Q: What does ωB97M-V//ωB97X-D3(BJ) give for gaseous BCl2(hmds) (name: (bis(trimethylsilyl)amino)dichloroborane)?
A: The N 2p contribution to the orbital from which the electron is removed in vertical ionisation is 53 %, the C 2p contribution to the orbital from which the electron is removed in vertical ionisation is 24 %, the Cl 3p contribution to the orbital from which the electron is removed in vertical ionisation is 12 % and the root-mean-square radius of the orbital emptied on vertical ionisation is 2.2 Å.